Computed values

Ba4AsBr2Cl3 (space group Imm2) / PET-OMat-S (machine-learned potential) / E_form -2.22 eV/atom